Sn$_2$SiGe$_3$ (P3m1), Vac$_{Si}^{0}$ defect (next to 4 Sn), 36-atom cell / WC / calculated energy gap between occupied and unoccupied states 0.000 eV